{"compound": "MgO", "system": "Be(Mg), neutral, Be relaxed off the site", "method": "r²SCAN + T-matrix", "remark": "not checked against measurements", "lowest resonant phonon-scattering frequency (sharp or broad, from the scattering phase shifts) [THz]": 7.2}
{"compound": "N2H4 adsorbed on Mo(110) precovered with 1.7 C6H6 per nm²", "system": "1.75 nm² cell", "method": "RPBE//rev-vdW-DF2", "remark": "the same calculation in rev-vdW-DF2 missed its lab check on clean surfaces", "adsorption energy (negative if bound) [eV]": -0.41}
{"compound": "polar o-HfO2 with 6.25% of the cations replaced by Lu and 1.56% of the O sites left vacant as compensation", "system": "(001) film at 0% biaxial strain, one quasi-random Hf30Lu2O63 cell, uniform polarization reversal through the tetragonal structure", "method": "r²SCAN+rVV10", "mean travel of the anions relative to the cations [Å]": 0.541, "effective charge of an anion over its travel [e]": -1.95}
{"compound": "amorphous oxide of Ga and Zn in the atomic ratio 2:1", "system": "Zn atom (with a share of the trapped electrons; neighbours O at 2.06, 2.09 and 2.10 Å; nearest metal Ga at 2.41 Å; 1.31 Å from the defect) at an O vacancy (charge 0; the missing O was bonded to 2 Ga and 1 Zn; nearest metals Zn at 1.3 Å, Ga at 1.6 Å, Ga at 2.8 Å, Ga at 3.2 Å and Ga at 3.5 Å)", "method": "r2SCAN", "remark": "not checked against measurements; a learned potential made the glass; includes a lasting rearrangement of the glass; with the core hole its sign may differ", "initial-state Zn 1s binding-energy shift (relative to its element's mean in the defect-free film) [eV]": 1.11, "initial-state Zn 1s binding-energy shift (relative to the same atom without the defect) [eV]": 0.68}
{"compound": "N_O defect near the interface between amorphous HfO2 and the amorphous InGaZn4O7 beneath it", "system": "2.8 Å into the amorphous HfO2 from interface 2, at a site bonded to 3 Hf + 1 Zn", "method": "r2SCAN", "remark": "one site in one model; shallow levels aren't counted; includes a wider rearrangement of the stack; a more oxidized form may be more stable", "stable charge with the Fermi level at the VBM of amorphous InGaZn4O7 [e]": 5, "stable charge with the Fermi level at the CBM of amorphous InGaZn4O7 [e]": -1}
{"compound": "ZrSi2", "space_group": "Cmcm, #63", "system": "isolated 1.1 nm thick (001) slab, 6 atomic layers, 300 K, current along [1-10]", "method": "PBEsol + non-self-consistent spin-orbit coupling on rescaled r²SCAN geometries", "remark": "not checked against measurements", "ballistic conductance per width [G₀/nm]": 3.82, "ballistic conductance per cross-sectional area [×10¹⁵ S/m²]": 0.272, "ratio to the bulk's ballistic conductance per area": 1.13, "ratio to the bulk's conductivity (at the same constant relaxation time)": 1.11}
{"compound": "Ni2Si", "space_group": "Pnma, #62", "system": "vacancy-assisted Bi migration, starting from Bi on Ni's site and a vacancy of Ni, whose lowest pair has Bi moved to Si's site, axes b < a < c", "method": "r2SCAN", "remark": "this method missed its lab check; an upper bound", "activation energy of diffusion at a fixed vacancy concentration [eV]": 0.70}
{"compound": "AlN", "system": "Ir(Al), net spin 1 μB at charge +1 and 2 μB at charge 0", "method": "HSE06", "remark": "such barriers missed their lab check, and real ones can be far lower", "Marcus capture barrier (electron capture at charge +1) [eV]": 2.32, "Marcus capture barrier (hole capture at charge 0) [eV]": 0.87}
{"compound": "monoclinic HfO2(-111) fluorinated to 18.3 F atoms/nm²", "system": "surface Hf atom (bonded to 4 F and 4 O; 2.3 Å below the adsorbate-free surface's top heavy atom) beside intact adsorbed HF, coverage 0.76 per nm²", "method": "HSE06 ΔSCF on r²SCAN+rVV10 geometries", "remark": "its lab check passed, but had no case like this; the surface is metastable, as it has a lower form; a bond of the surface opens; less sure for a transition metal in a compound", "core-level Hf 4f7/2 binding-energy shift (relative to the substrate's own line) [eV]": 1.28}
{"compound": "clean wurtzite ZnO(10-10)", "system": "surface O atom (bonded to 4 Zn; 0.2 Å below the adsorbate-free surface's top heavy atom; one of 2 alike) beside reacted MoO2Cl2 (split into ClMoO2 (on O and Zn) and Cl (on Zn)), coverage 0.75 per nm²", "method": "r²SCAN ΔSCF on r²SCAN+rVV10 geometries", "remark": "its lab check passed, but had no case like this; other products may be lower", "core-level O 1s binding energy (from the vacuum level of the adsorbate-free surface, calibrated to one measured line) [eV]": 534.98, "core-level O 1s binding-energy shift (relative to the substrate's own line) [eV]": -0.49, "initial-state part of the O 1s shift (relative to the substrate's own line) [eV]": -0.64, "final-state (screening) part of the O 1s shift (relative to the substrate's own line) [eV]": 0.15}
{"compound": "P42/nmc tetragonal ZrO2, Lu on 6.25% of cation sites, compensating O vacancies on 1.56% of O sites", "system": "clamped to the polar phase's (001) plane at 0% biaxial strain, in its own lowest orientation, one quasi-random Zr30Lu2O63 cell", "method": "HSE06 on r²SCAN+rVV10 geometries", "remark": "not checked against measurements", "highest filled level relative to the polar Pca21 film's (aligned at the anions) [eV]": -0.11, "lowest empty level relative to the polar Pca21 film's (aligned at the anions) [eV]": 0.57}
{"compound": "Si dangling bond (Si_2O≡Si•) near the interface of the HfO2/SiO2 stack with Si(001) (model 2)", "system": "0.5 Å into the Si from interface 1, the upper (001) face of Si against SiO2, total charge 0, reaction: Si• + HF → Si-F + H", "method": "HSE06 + transition-state theory with a kT/h prefactor", "remark": "one path at one site in one model; the released atom ends up bonded, not free; an end point may not be fully relaxed; the reactants have a lower arrangement; not checked against measurements", "log10 of the zero-point-corrected forward rate per second (at 125 °C)": 2.0, "log10 of the zero-point-corrected forward rate per second (at 400 °C)": 6.7}
{"compound": "gaseous ZnMe(nBu)", "system": "name: butyl(methyl)zinc", "method": "G0W0@ωB97X-D3(BJ)//ωB97X-D3(BJ)", "remark": "not checked against measurements", "binding energy of occupied level 2 (counted from the highest, with levels of like energy grouped) [eV]": 11.0, "binding energy of occupied level 3 (counted from the highest, with levels of like energy grouped) [eV]": 11.7, "binding energy of occupied level 4 (counted from the highest, with levels of like energy grouped) [eV]": 12.1, "binding energy of occupied level 5 (counted from the highest, with levels of like energy grouped) [eV]": 12.8, "binding energy of occupied level 6 (counted from the highest, with levels of like energy grouped) [eV]": 13.4, "binding energy of occupied level 7 (counted from the highest, with levels of like energy grouped) [eV]": 13.9}
{"compound": "bixbyite In2O3", "space_group": "Ia-3", "system": "interstitial N, charge +3, no free-carrier scattering, 1e20 defects/cm³", "method": "HSE06 (partly with r²SCAN force constants) + T-matrix and Boltzmann transport", "remark": "the same calculation in r2SCAN missed its lab check on dopants that give free carriers; the defect's scattering is probably a little low; rough, as an atom is too loosely held to be harmonic", "lattice thermal conductivity at 200 K [W/(m K)]": 14.2, "lattice thermal conductivity at 400 K [W/(m K)]": 7.47, "lattice thermal conductivity at 600 K [W/(m K)]": 5.37}
{"compound": "amorphous oxide with a metal composition of In:Ga:Zn = 3:2:1", "system": "In atom (with a share of the trapped electrons; neighbours O at 2.13, 2.14, 2.35, 2.37 and 2.48 Å; nearest metal In at 2.98 Å; 5.54 Å from the defect) at interstitial H (charge -1; as a hydroxyl; nearest metals Ga at 2.5 Å, Ga at 2.6 Å, Ga at 2.6 Å, In at 2.8 Å and In at 2.8 Å)", "method": "LAK ΔSCF on r²SCAN geometries", "remark": "not checked against measurements; a learned potential made the glass; it may ionize in a larger cell; metals trap two of the electrons, and in HSE06 such forms are almost never as stable as charge +1; includes a lasting rearrangement of the glass; without the cell's charged background, about 0.2 eV higher per unit of positive charge", "core-level In 3d binding-energy shift (relative to its element's mean in the defect-free film) [eV]": -0.51}
{"compound": "single added water, H₂O or 2OH, in amorphous Ga–Zn–O (Ga:Zn = 1:1 at.)", "system": "charge 0, as two hydroxyls, with O bonded to Ga at 1.92 Å, Zn at 2.12 Å, and O bonded to Zn at 2.07 Å, Zn at 2.13 Å, Zn at 2.20 Å", "method": "r2SCAN", "remark": "a learned potential made the glass", "highest harmonic wavenumber of the defect's atoms, with the host held [cm-1]": 3555, "mean Bader charge of that O [e]": -1.29}
{"compound": "bare TiN(100)", "system": "one impact of a neutral 25 eV Ar atom, incident along the normal, on a line that passes 0.63 Å from N at the top and 1.49 Å from Ti 0.2 Å below the top, slab at 0 K, depths below the host's highest atom, negative above it", "method": "r²SCAN molecular dynamics", "remark": "one trajectory, not a mean", "gain in potential energy (at 41.2 fs) [eV]": 14.05, "gain in potential energy (at 77.6 fs) [eV]": 16.58, "gain in potential energy (at 99.6 fs) [eV]": 14.65, "gain in potential energy (at 118.6 fs) [eV]": 9.65, "gain in potential energy (at 149.9 fs) [eV]": 8.63, "gain in potential energy (at 164.5 fs) [eV]": 10.52}
{"compound": "reaction Ru(CH2CHCHCH2)(PhEt)* → Ru(PhEt)* + CH2CHCHCH2* on Ru(0001)", "system": "PhEt: ethylbenzene", "method": "optB88-vdW//rev-vdW-DF2", "remark": "the same calculation in rev-vdW-DF2 missed its lab check; a bond is so stretched that an adsorbate may be little more than its pieces; DFT didn't follow the whole path", "activation barrier from the adsorbed reactant [eV]": 0.75}
{"compound": "bare CaO(100) surface", "system": "ligand transfer O* + Hhfac → O-H* + hfac*, which hands hfac to a top Ca atom (originally bonded to 5 O), 1.37 nm² cell", "method": "ωB97M-V//r²SCAN+rVV10", "remark": "not checked against measurements", "reaction energy (from the separated reactants to the product) [eV]": -3.14}
{"compound": "bare C54-phase TiSi2(001)", "system": "N atom (bonded to 2 C and Ta, and to Ti of the surface; one of 2 alike) of intact adsorbed Ta(NtBu)(NEt2)3, coverage 0.64 per nm²", "method": "RPBE ΔSCF on r²SCAN+rVV10 geometries", "remark": "its lab check passed, but had no case like this; the thin slab distorts; the surface is metastable, as it has a lower form; partly dissociated, with a bond stretched by over 18%; at best metastable, as a reacted form is lower; a bond of the surface opens", "core-level N 1s binding energy (from the Fermi level, calibrated to one measured line) [eV]": 398.15}
{"compound": "Si(111) with one H bonded to every outermost Si atom", "system": "etch step (*Si)SiI3 + I(g) → *Si• + SiI4(g) (I• breaking the last Si-Si back bond; once the site has reacted with 2 HI), 1.15 nm² cell", "method": "RPBE//r²SCAN+rVV10", "remark": "r2SCAN+rVV10 missed its lab check on barriers; its electronic state is in doubt; other bonds change too; semilocal DFT tends to lower or remove radicals' barriers; the path was followed in a higher electronic state", "activation barrier (from the adsorbed state) [eV]": 0.98, "reverse barrier (from the adsorbed products) [eV]": 3.01}
{"compound": "Hf0.5Zr0.5O2 in the antipolar Pbca structure with a cation-site Ti doping level of 12.5%", "system": "clamped to the polar phase's (111) plane at -2% biaxial strain, in its own lowest orientation, one quasi-random Hf14Zr14Ti4O64 cell", "method": "r²SCAN+rVV10", "effective coordination number of O": 3.4, "mean bond length of O [Å]": 2.107}
{"compound": "CH3OH* → CH2OH* + H* on Cp-precovered Ir(111) (1.9 Cp/nm²)", "system": "1.61 nm² cell", "method": "harmonic transition-state theory on r²SCAN+rVV10//rev-vdW-DF2", "remark": "the same calculation in rev-vdW-DF2 missed its lab check on clean surfaces' barriers; the layer has a lower arrangement that the search missed; any barrier to entering the layer is left out", "log10 of the reaction probability per collision from the gas (300 °C, if the layer doesn't block it)": -3.3}
{"compound": "amorphous In-Ga-Zn oxide (In:Ga:Zn = 1:4:1)", "system": "O atom (neighbours Ga at 1.84 Å (which has 4 O), Zn at 1.98 Å (4 O), Zn at 2.09 Å (4 O), Zn at 2.16 Å (4 O)), defect-free, quenched sample 8", "method": "LAK ΔSCF on r²SCAN geometries", "remark": "not checked against measurements; a learned potential made the glass", "core-level O 1s binding-energy shift (relative to its element's mean in the defect-free film) [eV]": 0.02}
{"compound": "Hf", "space_group": "P63/mmc, #194", "system": "C(i) migration, in the fastest direction, nearly isotropic", "method": "r²SCAN + harmonic transition-state theory", "remark": "this method missed its lab check on diffusivities", "log10 of the diffusivity in m²/s (100 °C)": -44.7, "log10 of the diffusivity in m²/s (400 °C)": -27.3, "log10 of the diffusivity in m²/s (800 °C)": -19.2, "activation energy of diffusion (Arrhenius slope at 400 °C) [eV]": 2.91, "log10 of the diffusion prefactor D0 in m²/s (400 °C)": -5.5}
{"compound": "hydroxylated α-cristobalite SiO2(101) (single silanols, 4.9 OH/nm²)", "system": "band of the Si-O stretch of OH bonded to Hf and Si (one mode per cell) at the reacting site after the step Hf-O-H* + Ti(OMe)4 → Hf-O-Ti(OMe)3* + MeOH (earlier: HfCl4 binds at O-H and loses Cl as HCl, then H2O replaces the grafted group's Cl with OH, releasing HCl (three times)), 1.6 nm² cell", "method": "PBEsol", "remark": "not checked against measurements; the product may have lower forms; rough, from few k-points", "infrared intensity (per cell, summed over both in-plane directions) [km/mol]": 170}
{"compound": "SiH2I2 adsorbed on Si-terminated NbSi2(10-12) precovered with 7.8 CH3 per nm²", "system": "1.53 nm² cell", "method": "rev-vdW-DF2", "remark": "this method missed its lab check on clean surfaces; the surface itself rearranges; an adsorbed state may be short-lived; it may split as it lands; an adsorbate has partly split; may include a further rebuilding of the surface; it binds differently on the clean surface", "change in adsorption energy from the clean surface (positive if weaker) [eV]": 1.18}
{"compound": "intermediate of the gas-phase silylation Ir(cod)Cp + SiH4 → Ir(SiH3)(cod) + CpH", "system": "singlet, whose only reacting bonds are the old Ir-C and the new Ir-Si; cod: 1,5-cyclooctadiene", "method": "r²SCAN-D4//ωB97X-D3(BJ)", "remark": "not checked against measurements", "enthalpy at 298 K relative to the separated reactants [kJ/mol]": 26.5}
{"compound": "gas-phase dissociative ionization e⁻ + MoCpH(CO) → MoH(CO)⁺ + Cp + 2 e⁻", "method": "CCSD(T)//ωB97X-D3(BJ)", "remark": "not checked against measurements; some of this molecule's thresholds have a large triples correction", "thermochemical threshold energy at 0 K [eV]": 11.31}
{"compound": "the reaction SiBr2Cl* → SiBrCl* + Br* on Sc/Si-terminated ScSi(010) (axes c < a < b)", "method": "RPBE//rev-vdW-DF2", "remark": "not checked against measurements", "reaction energy (each species adsorbed separately) [eV]": -1.23}
{"compound": "extra O atom at an interstitial site near the amorphous Al2O3/amorphous InGaZn4O7 interface", "system": "4.3 Å into the amorphous InGaZn4O7 from interface 1, bonded to 1 Ga + 1 In + 2 Zn at charge 0, bonded to 2 Al + 1 In + 1 Zn at charge -2", "method": "HSE06", "remark": "one site in one model; the defect moves or rebonds away from this site", "net spin moment (charge state 0) [μB]": 0.00, "length of the O atom's shortest bond, to Ga (charge state 0) [Å]": 1.810, "intrinsic atomic orbital (IAO) charge of the O atom (charge state 0) [e]": -1.04}
{"compound": "Ni2Al3", "space_group": "P-3m1, #164", "system": "vacancy-assisted Ga migration, on Ni's site, paired with a vacancy of Ni", "method": "RPBE on r²SCAN geometries", "remark": "the same calculation in r2SCAN missed its lab check; the whole cell distorts, so it may depend on the cell's size; an upper bound", "activation energy of diffusion at a fixed vacancy concentration [eV]": 2.37}